Calculated properties

Compound & System & Method & Remark & Result \\
\hline
monoclinic HfO2(-111) hydroxylated to 2.3 terminal OH/nm² and 2.3 bridging OH/nm² & reaction O-SiH(NMe2)2* + H2O → O-SiH(NMe2)(OH)* + HNMe2 (co-reactant's ligand exchange; following O-H* + SiH(NMe2)3 → O-SiH(NMe2)2* + HNMe2; the grafted Si is bonded to one O of the surface), 1.31 nm² cell & r2SCAN+rVV10 & - & product bond length r(Si–O) for the newly formed bond 1.74 Å \\
hydroxylated α-Al2O3(0001), with 15.3 bridging OH per nm² & reaction O-H* + O-Si(OH)3* → (O)2Si(OH)2* + H2O (condensation; following O-H* + SiCl4 → O-SiCl3* + HCl and then O-SiCl3* + H2O → O-SiCl2(OH)* + HCl and then O-SiCl2(OH)* + H2O → O-SiCl(OH)2* + HCl and then O-SiCl(OH)2* + H2O → O-Si(OH)3* + HCl; the grafted Si is bonded to one O of the surface), 1.37 nm² cell & r2SCAN+rVV10 & - & product bond length r(Si–O) for the newly formed bond 1.60 Å \\
non-crystalline SiO2 with free OH at an areal density of 1.4 nm⁻² & etch step (*O)2Si(OH)2 + H2O(g) + H2O(g) → (*O)Si(OH)3 + *OH + H2O(g) (H2O breaking the Si-O back bond, with a second H2O as the proton's relay; once the site has reacted with 1 H2O), at the Si that starts bonded to O at 1.61, O at 1.62, O at 1.63 and O at 1.63 Å, whose 1.63 Å bond breaks, 1.45 nm² cell & r2SCAN+rVV10 & one patch of a glass that a learned potential made; one site of one small amorphous model; the surface is metastable, as it has a lower form & r(Si–O) (newly formed bond, product) 1.63 Å; r(O–H) (newly formed bond, product) 0.97 Å \\